First-principles data

compound; symmetry; functional; modulus of rigidity [GPa]; E [GPa]
Sc6Ni2Si; Immm; r2SCAN; 36; 95
NbMo4; C2/m; r2SCAN; 112; 292
Sc2SnTe4; C2/m; r2SCAN+rVV10; 21; 54
Ti6N5; C2/m; r2SCAN; 161; 397